Relaxed structures from a DFT study of AlEt3 adsorbed on fluorinated anatase TiO2(101), with 5.2 terminal F and 5.2 bridging F per nm²

They can include metastable forms and reference structures, such as a clean host or a free molecule. Learned potentials proposed many of the starting structures, and made any amorphous part.

A slab (AlC6F24H15O84Ti48), relaxed in r2SCAN+rVV10 with the first 42 atoms held:
178
Lattice="11.3252 0 0 0 10.2475 0 0 0 36" pbc="T T F"
F 3.767 3.546 5.002
F 7.538 3.544 5.002
F 11.314 3.545 5
F 1.879 8.669 5.002
F 5.65 8.667 5.001
F 9.429 8.669 5.001
F 3.764 1.224 6.089
F 7.542 1.224 6.09
F 11.317 1.224 6.089
F 1.877 6.347 6.089
F 5.652 6.347 6.089
F 9.429 6.348 6.089
Ti 3.766 3.128 6.697
Ti 7.542 3.128 6.697
Ti 11.317 3.127 6.695
Ti 1.878 8.25 6.697
Ti 5.652 8.25 6.696
Ti 9.428 8.251 6.696
O 1.878 3.411 6.979
O 5.653 3.412 6.982
O 9.428 3.411 6.98
O 3.765 8.535 6.982
O 7.541 8.535 6.98
O 11.316 8.536 6.98
O 3.765 4.921 7.495
O 7.541 4.921 7.494
O 11.316 4.92 7.494
O 1.878 10.044 7.495
O 5.653 10.044 7.493
O 9.428 10.045 7.494
Ti 3.766 0.142 7.724
Ti 7.541 0.141 7.724
Ti 11.317 0.142 7.724
Ti 1.879 5.265 7.725
Ti 5.654 5.265 7.725
Ti 9.43 5.266 7.725
O 3.767 1.957 8.402
O 7.542 1.957 8.403
O 11.316 1.958 8.403
O 1.879 7.081 8.402
O 5.655 7.081 8.403
O 9.43 7.081 8.403
O 1.878 4.923 9.573
O 5.653 4.923 9.572
O 9.43 4.923 9.572
O 3.766 10.047 9.573
O 7.541 10.048 9.571
O 11.317 10.047 9.573
Ti 3.764 1.676 10.266
Ti 7.542 1.686 10.268
Ti 11.318 1.676 10.265
Ti 1.879 6.799 10.267
Ti 5.652 6.8 10.266
Ti 9.432 6.8 10.267
O 1.879 2.024 10.464
O 5.653 2.024 10.463
O 9.43 2.024 10.464
O 3.766 7.147 10.463
O 7.542 7.148 10.462
O 11.317 7.147 10.463
O 3.765 3.505 11.043
O 7.542 3.506 11.041
O 11.317 3.505 11.045
O 1.879 8.628 11.044
O 5.654 8.629 11.042
O 9.43 8.629 11.042
Ti 1.878 3.859 11.218
Ti 5.65 3.857 11.212
Ti 9.432 3.858 11.213
Ti 3.765 8.981 11.213
Ti 7.542 8.986 11.189
Ti 11.318 8.981 11.214
O 3.764 0.589 11.914
O 7.542 0.593 11.91
O 11.317 0.588 11.914
O 1.879 5.712 11.914
O 5.65 5.712 11.911
O 9.434 5.712 11.912
O 5.654 3.55 13.107
O 1.879 3.553 13.114
O 9.429 3.55 13.109
O 3.764 8.675 13.111
O 7.542 8.68 13.095
O 11.319 8.674 13.111
Ti 3.763 0.282 13.775
Ti 7.541 0.306 13.773
Ti 11.319 0.281 13.775
Ti 1.879 5.405 13.779
Ti 5.647 5.406 13.773
Ti 9.436 5.406 13.774
O 1.878 0.638 13.981
O 5.652 0.642 13.972
O 9.43 0.641 13.976
O 3.765 5.764 13.974
O 7.542 5.764 13.962
O 11.319 5.764 13.975
O 3.764 2.116 14.567
O 7.542 2.117 14.569
O 11.318 2.116 14.567
O 1.879 7.238 14.576
O 5.654 7.24 14.561
O 9.43 7.24 14.561
Ti 1.878 2.464 14.744
Ti 5.646 2.463 14.734
Ti 9.436 2.464 14.735
Ti 3.765 7.587 14.735
Ti 7.542 7.597 14.657
Ti 11.319 7.586 14.738
O 5.643 4.346 15.438
O 9.443 4.348 15.443
O 3.77 9.47 15.447
O 7.538 9.467 15.434
O 11.315 9.468 15.447
O 1.878 4.349 15.452
O 1.877 2.19 16.641
O 5.643 2.189 16.633
O 9.441 2.19 16.635
O 3.766 7.311 16.641
O 7.546 7.296 16.595
O 11.316 7.309 16.646
Ti 1.879 4.014 17.27
Ti 5.639 4.018 17.255
Ti 9.445 4.013 17.26
Ti 3.761 9.146 17.264
Ti 11.321 9.144 17.264
Ti 7.541 9.201 17.255
O 3.764 4.371 17.52
O 7.544 4.383 17.464
O 11.319 4.374 17.526
O 1.878 9.496 17.522
O 5.652 9.486 17.532
O 9.431 9.492 17.521
O 7.54 0.751 18.019
O 5.66 5.878 18.036
O 3.768 0.753 18.067
O 11.314 0.752 18.073
O 1.882 5.865 18.109
O 9.421 5.87 18.075
Ti 7.544 6.207 18.095
Ti 1.879 1.037 18.338
Ti 5.639 1.042 18.321
Ti 9.443 1.038 18.323
Ti 3.764 6.17 18.315
Ti 11.323 6.169 18.326
F 1.881 2.933 18.944
F 9.405 2.939 18.938
F 5.678 2.95 18.933
F 7.557 8.042 18.896
F 3.749 8.065 18.94
F 11.314 8.07 18.944
F 1.88 0.606 20.043
F 5.686 0.635 20.034
F 9.387 0.608 20.033
F 7.484 5.73 20.019
F 3.888 5.758 20.039
F 11.259 5.768 20.051
H 5.576 7.965 20.703
H 9.294 7.819 20.753
H 7.544 3.101 20.951
Al 6.844 6.042 21.643
C 5.922 7.77 21.726
C 9.447 7.76 21.831
H 5.395 4.08 21.932
C 7.354 3.158 22.025
H 9.27 5.56 21.982
H 10.539 7.795 21.969
H 6.603 8.594 21.958
H 6.964 2.181 22.327
H 9.025 8.649 22.297
C 6.382 4.292 22.372
C 8.931 6.501 22.418
H 4.021 6.963 22.437
H 8.322 3.285 22.517
H 4.181 8.702 22.647
C 4.729 7.756 22.687
H 6.211 4.342 23.453
H 8.716 6.465 23.484
H 5.04 7.606 23.724
